formula	symmetry	method	remark	excess enthalpy over a mechanical mixture of I4/mcm AgIn₂ and I4/mcm NiIn₂ [meV per atom]
Ni3AgIn8	P422	LDA	doubtful: it includes the strain energy of another functional's geometry	24.18